Calculated properties

At the DFT (r2SCAN) level, V5TaC6 in C2/m shows a shear modulus G of 222 GPa, a Young's modulus (Y) of 536 GPa, a Poisson ratio of 0.21, a theoretical density of 7.52 g/cm3, a bulk modulus B of 304 GPa and an A^U of 0.04.
At the DFT (r2SCAN) level, Ru3NiP4 in Pm shows an elastic stiffness constant C11 of 397 GPa, an elastic stiffness constant C12 of 109 GPa, an elastic stiffness constant C13 of 125 GPa, an elastic stiffness constant C22 of 298 GPa, an elastic stiffness constant C23 of 165 GPa and an elastic stiffness constant C33 of 334 GPa.
At the DFT (r2SCAN) level, HfLiF5 in C2/c shows an electron occupation of the 5d subshell per hafnium atom of 1.4, a barycentre of the filled part of the Hf 5d band referenced to the valence band edge Ev of -2.39 eV, an electron occupation of the 2p subshell per fluorine atom of 5.6 and a barycentre of the filled part of the F 2p band referenced to the valence band edge Ev of -1.38 eV.
At the hybrid DFT (HSE06) level, ScMnLiF6 in P-31c shows a calculated energy gap of 6.45 eV.
According to DFT (r2SCAN), Zn3Co2Sr in P6/mmm has a CIE L* of 83, a CIELAB a* of -2, a CIELAB b* of 10 and a CIELAB chroma C* of 10.
At the DFT (r2SCAN) level, Ti3NiSi3 in C2/m shows a bare Drude plasma energy of 2.28 eV, a minimum principal-axis bare plasma energy ħω_p,min of 2.02 eV, an energy of the lowest plasmon mode of 18.72 eV, a total solar absorptance of an opaque surface of 46 %, a daylight transmittance of a 10 nm film of 26 % and a spectral width of the hyperbolic regime of 0.00 eV.
At the r²SCAN+rVV10 level, AuLa4SeS2 in P2/m shows a bare Drude plasma energy of 2.76 eV, a minimum principal-axis bare plasma energy ħω_p,min of 2.44 eV, an energy of the lowest plasmon mode of 11.74 eV, a −ε1/ε2 at 633 nm of 0.77, a total solar absorptance of an opaque surface of 51 % and a daylight transmittance of a 10 nm film of 69 %.
At the DFT (r2SCAN) level, Zn2Cs2Si8O19 in C2 shows a mean Cs Bader volume of 31.6 Å^3, a mean Zn Bader volume of 10.8 Å^3, a mean Si Bader volume of 2.7 Å^3 and a mean O Bader volume of 17.3 Å^3.